Computed values

At the GGA-PBEsol level, orthorhombic Al3GaN4 (Amm2) (-1.5% equibiaxial strain in (001)) shows an energy relative to the unstrained cell of 4.300 meV/atom and a mean in-plane stress, positive in tension of -4.294 GPa.